## V₄W (space group R3̄m)
DFT (r2SCAN) results
total DOS at the Fermi energy calculated with SOC: 1.27 per eV per atom
spin-orbit-corrected cohesive energy E_coh: 5.26 eV per atom

## Ba₅Al₅Pb (space group P6̄m2)
DFT (r2SCAN) results
total DOS at the Fermi energy calculated with SOC: 0.36 per eV per atom

## Ba2Ga3Bi2 (space group C2/m)
r2SCAN+rVV10 results
total DOS at the Fermi energy calculated with SOC: 0.35 per eV per atom

## Ba2FeIrO6 (space group P-3m1)
r2SCAN+U results
total DOS at the Fermi energy calculated with SOC: 0.20 per eV per atom

## Cu₂NiSn (space group P4/mmm)
DFT (r2SCAN) results
total DOS at the Fermi energy calculated with SOC: 0.40 per eV per atom

## lukkulaisvaaraite (Ag₂Pd₁₄Te₉)
DFT (r2SCAN) results
total DOS at the Fermi energy calculated with SOC: 0.37 per eV per atom

## TiV₂Ir₅ (space group Pbam)
DFT (r2SCAN) results
total DOS at the Fermi energy calculated with SOC: 0.71 per eV per atom
spin-orbit-corrected cohesive energy E_coh: 6.34 eV per atom

## Hf11Ni4Zn9 (space group Cmmm)
DFT (r2SCAN) results
total DOS at the Fermi energy calculated with SOC: 0.49 per eV per atom
spin-orbit-corrected cohesive energy E_coh: 4.41 eV per atom

## W2RhPt6 (space group C2/m)
DFT (r2SCAN) results
total DOS at the Fermi energy calculated with SOC: 0.81 per eV per atom
spin-orbit-corrected cohesive energy E_coh: 5.89 eV per atom

## AuGe2Te2 (space group C2/c)
r2SCAN+rVV10 results
total DOS at the Fermi energy calculated with SOC: 0.30 per eV per atom

## Pa2Se4Cl (space group Ima2)
r2SCAN+rVV10 results
total DOS at the Fermi energy calculated with SOC: 0.48 per eV per atom

## AgZnSn (space group C2/m)
DFT (r2SCAN) results
total DOS at the Fermi energy calculated with SOC: 0.29 per eV per atom